When the (010) AsIn5N2Sb2 surface (Cm) (4.0 Å thick layer) is calculated with N12 (remark: doubtful: it includes the strain energy of another functional's geometry), the specific surface energy is 0.24 J/m^2.